{"compound": "Sn3Ge7Si2", "space_group": "Cm", "system": "neutral Sn vacancy (site 2 of 3), 36-atom cell", "method": "HSE06", "density of states within about 0.4 eV of the Fermi energy [states/eV per atom]": 0.153}
{"compound": "TiNbAl2", "space_group": "P4/mmm", "system": "Ta substituting for Nb, 1 in 8", "method": "HISS+SOC", "density of states within about 0.4 eV of the Fermi energy [states/eV per atom]": 0.403}
{"compound": "Sc3Ir2In3", "space_group": "P-62m", "system": "V_In^{×} defect, 24 atoms per supercell", "method": "MS-PBEl", "density of states within about 0.4 eV of the Fermi energy [states/eV per atom]": 0.612}
{"compound": "MgLaPtGe2", "space_group": "I-4m2", "system": "Au_Pt defect, site fraction 1/5", "method": "PBEsol", "density of states within about 0.4 eV of the Fermi energy [states/eV per atom]": 0.248}
{"compound": "VMoC", "space_group": "Pca21", "system": "P substituting for C, 1 in 8", "method": "PBEsol", "density of states within about 0.4 eV of the Fermi energy [states/eV per atom]": 0.614}
{"compound": "Sc4Ru3Co", "space_group": "I4/mmm", "system": "C_i^{×} defect, 32 atoms per supercell", "method": "r²SCAN+rVV10+SOC", "remark": "doubtful", "density of states within about 0.4 eV of the Fermi energy [states/eV per atom]": 0.630}
{"compound": "MnO2", "space_group": "Pnnm", "system": "V_O^{×} defect, 24 atoms per supercell", "method": "HSE06", "density of states within about 0.4 eV of the Fermi energy [states/eV per atom]": 0.018, "net spin magnetic moment per cell [μ_B]": 0.000, "largest single-site spin moment (m_max) [μ_B]": 3.266}
{"compound": "Y2Ni3Cu", "space_group": "P63/mmc", "system": "V_Ni^{×} defect, 36 atoms per supercell", "method": "HSE06", "density of states within about 0.4 eV of the Fermi energy [states/eV per atom]": 0.417}
{"compound": "Ag2Au2GeSb3", "space_group": "P4/mmm", "method": "rMS-RPBEl", "density of states within about 0.4 eV of the Fermi energy [states/eV per atom]": 0.474}
{"compound": "Sc2Cu2In", "space_group": "P4/mbm", "system": "Pt_Cu defect, site fraction 1/12", "method": "r²SCAN+SOC", "density of states within about 0.4 eV of the Fermi energy [states/eV per atom]": 0.617}
{"compound": "MoSi2-type Ti2Pd", "space_group": "I4/mmm", "system": "vanadium substitutional on Ti, site fraction 1/18", "method": "HSE06", "density of states within about 0.4 eV of the Fermi energy [states/eV per atom]": 0.509}
{"compound": "MnAgIn2Se4", "space_group": "I-42m", "method": "LDA", "density of states within about 0.4 eV of the Fermi energy [states/eV per atom]": 0.344, "spin polarisation near the Fermi level [%]": -42.25, "largest single-site spin moment (m_max) [μ_B]": 4.177}